Formula & Space group & Theory & Remark & Result & measured \\
\hline
orthorhombic ReFe$_2$Si$_3$ & Cmmm & r²SCAN & doubtful; without LO-TO splitting & highest Γ-point phonon frequency 435 cm⁻¹ & - \\
C8H6S2 & P21/c & r2SCAN+D3(BJ) & - & enthalpy of formation 0.01 eV per atom & - \\
Ge4SSe2Te & R3m & r2SCAN-L & - & harmonic average of the effective mass of holes over crystal directions 0.475 m_0 & - \\
rock-salt HfN & Fm-3m & PBEsol & - & c$_{44}$ 126.3 GPa; Poisson's ratio from the Hill-averaged bulk and shear moduli 0.254; polycrystalline longitudinal elastic wave velocity v$_l$ 6.090 km/s; polycrystalline transverse sound velocity 3.496 km/s; θ$_D$ from the mean sound velocity 514.9 K & C44 = 150 GPa (rock salt), Poisson's ratio = 0.25 (cubic), Debye temperature = 421 K (B1, calorimetric, computed per mole of metal atoms, not per mole of all atoms, low-temperature specific heat) \\